Simulation summary

Formula  Case  Method  Remark  Result
reaction Mo(PhEt)* + O* → Mo(cyclo[C(CHCH3)CHCHCHCHCH])* + OH* on Mo(110)  PhEt: ethylbenzene  harmonic transition-state theory on optB88-vdW//rev-vdW-DF2  the same calculation in rev-vdW-DF2 missed its lab check on barriers  log10 of the forward reaction rate per site in s⁻¹ at unit coverages and 200 °C 0.2; log10 of the forward reaction rate per site in s⁻¹ at unit coverages and 300 °C 2.4; log10 of the forward reaction rate per site in s⁻¹ at unit coverages and 400 °C 3.9; log10 of the site-normalized backward rate constant in s⁻¹ at unit coverages, 300 °C 8.8
surface reaction CHCHCCH2O* + O* ⟶ CCHCCH2O* + OH* on the Ru(10-11) slab  -  harmonic transition-state theory on RPBE//rev-vdW-DF2  -  log10 of the forward reaction rate per site in s⁻¹ at unit coverages and 200 °C -0.7; log10 of the forward reaction rate per site in s⁻¹ at unit coverages and 300 °C 1.7; log10 of the forward reaction rate per site in s⁻¹ at unit coverages and 400 °C 3.4; log10 of the site-normalized backward rate constant in s⁻¹ at unit coverages, 300 °C 6.0
splitting of CCHCHCHCHCO* into co-products CHCHCHCHC* and CO* on the (111) face of rhodium  -  harmonic transition-state theory on optB88-vdW//rev-vdW-DF2  the same calculation in rev-vdW-DF2 missed its lab check on barriers  log₁₀ of the forward rate constant kf (s⁻¹) at 200 °C 6.0; log₁₀ of the forward rate constant kf (s⁻¹) at 300 °C 7.4; log₁₀ of the forward rate constant kf (s⁻¹) at 400 °C 8.4; log10 of the site-normalized backward rate constant in s⁻¹ at unit coverages, 300 °C 0.0
the reaction SiF* + H* → HF* + Si* on Si-terminated tetragonal MoSi2(112)  -  harmonic transition-state theory on optB88-vdW//rev-vdW-DF2  the same calculation in rev-vdW-DF2 missed its lab check on barriers; the surface itself rearranges  log10 of the forward reaction rate per site in s⁻¹ at unit coverages and 200 °C -7.6; log10 of the forward reaction rate per site in s⁻¹ at unit coverages and 300 °C -3.9; log10 of the forward reaction rate per site in s⁻¹ at unit coverages and 400 °C -1.3
CH4(ads) → CH3(ads) + H(ads) on Ir(111) with a preadsorbed CH3 density of 7.8 nm⁻²  1.03 nm² surface supercell  harmonic transition-state theory on RPBE//rev-vdW-DF2  the barrier may be too high, as the path starts above the reactants' lowest state  log₁₀ of the forward rate constant kf (s⁻¹) at 200 °C -18.4; log₁₀ of the forward rate constant kf (s⁻¹) at 300 °C -13.6; log₁₀ of the forward rate constant kf (s⁻¹) at 400 °C -10.2; log10 of the site-normalized backward rate constant in s⁻¹ at unit coverages, 300 °C 8.6; log10 of the reactive sticking probability at 300 °C, assuming no blocking by the layer -26.6
CH3CNCH2_ad → CH3CNCH_ad + H_ad on δ-Ni2Si (100) (Ni-terminated, axes b < a < c)  -  harmonic transition-state theory on r2SCAN+rVV10//rev-vdW-DF2  the same calculation in rev-vdW-DF2 missed its lab check on barriers  log₁₀ of the forward rate constant kf (s⁻¹) at 200 °C 5.1; log₁₀ of the forward rate constant kf (s⁻¹) at 300 °C 6.5; log₁₀ of the forward rate constant kf (s⁻¹) at 400 °C 7.5; log10 of the site-normalized backward rate constant in s⁻¹ at unit coverages, 300 °C 9.5